La3CoAl3Si2 [P-62m] by r²SCAN-L -> density of states within about 0.2 eV of the Fermi energy 0.408 states/eV per atom
(010) Sr2SnO2S2 surface [C2/m], 9.5 Å film by r2SCAN -> γ_surf 0.9 J/m2
(100) YRh2GaSi surface [P4/nmm], 4.1 Å film by PET-OMat-S (machine-learned potential) -> γ_surf 1.4 J/m2
Y2AuZn7 [C222] by HISS -> density of states within about 0.4 eV of the Fermi energy 0.426 states/eV per atom
Gd2SiO5 [P21/c], P substituting for Si, 1 in 4 by PBEsol -> total magnetization of the cell 55 Bohr magnetons, max. atomic spin moment ms 6.787 Bohr magnetons
SrMgZn [P4/nmm], (100) surface, 9.0 Å film by HSE03 -> E_vac − EF 2.9 eV
(0001) VCo3 surface [R-3m], 13.9 Å film by PBEsol (remark: doubtful) -> E_vac − EF 5.1 eV
Pt2ZnSi2 [C2/m] by PBEsol -> ΔHf -0.5 eV atom⁻¹
TiAl2 [Pmmn], (010) surface, 3.7 Å film by PBEsol -> density of states within about 0.2 eV of the Fermi energy 1.227 states/eV per atom
(11-20) B5PAs3Sb surface [R3m], 3.4 Å film by LDA -> ionization potential 5.6 eV
platinum sesquisulfide [R-3m] by rMS-RPBEl -> density of states within about 0.4 eV of the Fermi energy 0.226 states/eV per atom
(010) Sc2SbBi surface [Pbcm], 3.6 Å film by HSE06 -> calculated E_gap 0.8 eV